DFT results

* Au5BiF8 in C2/m: r²SCAN+SOC computed band gap 0.70 eV
* Mg2Zn2S3Se in Pm, +1.6% uniaxial strain along [010], other dimensions held: PBEsol+D3(BJ) energy relative to the unstrained cell 1.614 meV/atom, uniaxial stress, positive in tension 1.571 GPa
* BaPb2Br5Cl in Cm: PBEsol computed smallest direct gap 3.265 eV
* In3Ga4P6As in R3m, (0001) biaxial strain, ε∥ = +3%, ε⊥ = 0: HSE06 computed smallest direct gap 1.154 eV, energy relative to the unstrained cell 22.25 meV/atom, mean in-plane stress, positive in tension 4.831 GPa
* SrCa2Zn2Ga2 in R-3m: HSE06 (remark: doubtful: it includes the strain energy of another functional's geometry) energy of formation -0.36 eV/atom
* CaSn2 in P-3m1: PBEsol energy of formation -0.47 eV/atom
* HfCdZn4 in P4/mmm: HSE06 density of states within about 0.2 eV of the Fermi level 0.202 states/eV per atom
* SiGe3N4 in Pm: LDA mean electron mass 0.45 m_e